Calculated properties

With r2SCAN+rVV10, we obtain for the reaction Ta-O + H2O → Ta-OH + H-O of one molecule with one Ta-O bond in Ta₂O₅ (amorphous) (at one 2.07 Å bond picked as typical, with the attacked Ta bonded to 6 O, and the leaving O to 3 Ta at angles of 106° and 106° to the bond, with the molecule beside it, before it reacts) (remark: a learned potential made the glass; other bonds change too) a separation between the Ta under attack and the departing O of 2.11 Å, a separation between the Ta under attack and the incoming molecule's O of 2.41 Å, a distance between the O of the molecule and the transferred H of 1.04 Å and a distance between the leaving O and the transferred H of 2.82 Å.